Computed values

Compound & Symmetry & Functional & Result \\
\hline
inverse Heusler Fe$_2$RuGe & - & DFT (r2SCAN) & spontaneous magnetization 1.25 T; spin polarization at the Fermi level -42 % \\
NiRh$_4$Zn & C2/m & DFT (r2SCAN) & spontaneous magnetization 0.32 T; spin polarization at the Fermi level 27 % \\
ThCr2Si2-type KNi$_2$Se$_2$ & - & DFT (r2SCAN) & spontaneous magnetization 0.27 T; spin polarization at the Fermi level -32 % \\
SrPuO2(SeO3)2 & P-1 & DFT (r2SCAN) & spontaneous magnetization 0.12 T \\
Sr$_3$LaMn$_4$O$_{10}$ & Pm & r2SCAN+U & spontaneous magnetization 0.010 T; spin polarization at the Fermi level -6 % \\
CaPuF$_6$ & R$\bar{3}$m & r2SCAN+U & spontaneous magnetization 0.27 T \\
MnCr$_2$O$_8$ & P$\bar{3}$ & r2SCAN+U+rVV10 & spontaneous magnetization 0.25 T \\
KEu$_2$TaO$_6$ & C2/m & DFT (r2SCAN) & spontaneous magnetization 0.96 T \\